Computed values

bare Mo(110), surface Mo atom (bonded to 10 Mo, and to Cl of the adsorbate; level with the adsorbate-free surface's top heavy atom; one of 9 alike) beside reacted GeCl4 (split into Ge (on Mo) and 4 × Cl (on Mo)), coverage 0.89 per nm² / r2SCAN on r2SCAN+rVV10 geometries (remark: other products may be lower) / ground-state QTAIM charge of Mo: 0.14 e / net Bader charge of the core-ionized molybdenum atom, core-hole charge included: -0.28 e / spread of initial-state Mo 3d5/2 binding-energy shifts over like sites (maximum minus minimum): 0.10 eV